First-principles data

With r²SCAN ΔSCF on HSE06 geometries, we obtain for a Ge atom (bonded to 1 H at 1.66 Å and 4 Ge at 2.43 to 2.78 Å; bonded to the added H; 6.8 Å into the Ge from the interface) at interstitial H (charge -1; 7.8 Å into the Ge from the interface) in a stack of GeO₂ film on the Ge(001) substrate (remark: atoms' shifts narrowly missed their lab check; one small model of the interface) a germanium 2p core-electron binding energy relative to its average inside the Ge with the defect absent of -0.48 eV.